[r2SCAN] ScGeIO6 (P312): ΔHf = -1.4 eV per atom
[HSE06] Nb3Ta4 (I4/mmm): ΔHf = 0.0 eV per atom
[LAK] VAg3Te4 (P-43m): ΔHf = -0.2 eV per atom
[PET-OMat-S+D3(BJ) (machine-learned potential)] ordered Ga0.4Al0.6As (I-4m2): ΔHf = -0.4 eV per atom